First-principles data

Compound  Theory  Remark  ΔE_rxn (species adsorbed separately) [eV]
reaction NbF5* + SiCl3* → NbF4* + SiCl3F* on the Si-terminated NbSi2(10-12) surface  RPBE//rev-vdW-DF2  this method puts whole depositions too far uphill  -1.11